Relaxed structures from a DFT study of the aqueous oxidation of the Si-Si bond of SiH2(SiH3)-SiH3 (a cluster model of silicon) by HO2⁻; 1 further explicit water, multistep oxidation

They can include metastable forms and fragments. Learned potentials proposed many of the starting structures.

The reactants' complex (11 H, 3 O and 3 Si atoms, charge -1, singlet), relaxed in B3LYP-D4 in a continuum of water:
17
pbc="F F F"
Si 0.45 2.355 -0.007
Si -1.111 0.931 0.994
Si -1.566 -0.926 -0.342
O 1.106 -0.51 0.433
O 1.323 -1.515 1.475
O 2.063 -1.58 -1.705
H 0.976 1.781 -1.272
H 1.599 2.634 0.897
H -0.149 3.678 -0.356
H -0.684 0.52 2.358
H -2.379 1.708 1.22
H -1.127 -2.2 0.294
H -3.035 -1.099 -0.581
H -0.952 -0.808 -1.689
H 0.521 -2.065 1.418
H 1.301 -1.748 -2.277
H 1.665 -1.156 -0.86

The products' complex (11 H, 3 O and 3 Si atoms, charge -1, singlet), relaxed in B3LYP-D4 in a continuum of water:
17
pbc="F F F"
Si -0.814 0.907 1.615
Si -1.627 1.499 -0.515
Si 0.761 -2.345 -0.252
O 2.431 0.967 -0.853
O 0.743 -1.03 -1.179
O -1.303 0.352 -1.647
H -1.19 -0.49 1.964
H 0.667 1.017 1.697
H -1.392 1.811 2.648
H -1.049 2.824 -0.89
H -3.103 1.684 -0.441
H 1.464 -2.13 1.053
H -0.614 -2.827 0.096
H 1.452 -3.506 -0.899
H 1.799 0.191 -0.954
H -0.466 -0.243 -1.471
H 2.242 1.32 0.028

An intermediate (11 H, 3 O and 3 Si atoms, charge -1, singlet), relaxed in B3LYP-D4 in a continuum of water:
17
pbc="F F F"
Si -1.471 0.1 2.079
Si 0.574 -0.741 1.289
Si 1.42 0.828 -0.273
O 0.989 -0.496 -1.594
O 1.253 -0.014 -2.951
O -1.616 -1.203 -1.838
H -2.017 -0.654 3.242
H -2.498 0.055 0.999
H -1.329 1.523 2.497
H 0.335 -2.155 0.875
H 1.499 -0.794 2.461
H 2.846 0.827 -0.728
H 1.672 1.814 0.915
H 0.514 1.782 -1
H 0.613 0.716 -3.051
H -0.667 -0.937 -1.705
H -2.115 -0.652 -1.217

An intermediate (11 H, 3 O and 3 Si atoms, charge -1, singlet), relaxed in B3LYP-D4 in a continuum of water:
17
pbc="F F F"
Si 0.211 1.988 0.594
Si 1.141 -0.02 -0.189
Si 0.187 -1.033 -2.094
O 0.195 -0.993 2.28
O -0.01 -1.161 0.842
O -2.66 -0.676 0.576
H -0.923 1.888 1.56
H -0.296 2.782 -0.566
H 1.244 2.849 1.247
H 2.068 0.806 -1.16
H 2.306 -0.589 0.566
H -0.945 -1.993 -1.934
H -0.299 0.049 -3.002
H 1.244 -1.762 -2.858
H 1.036 -1.461 2.429
H -2.816 0.163 1.034
H -1.685 -0.839 0.677
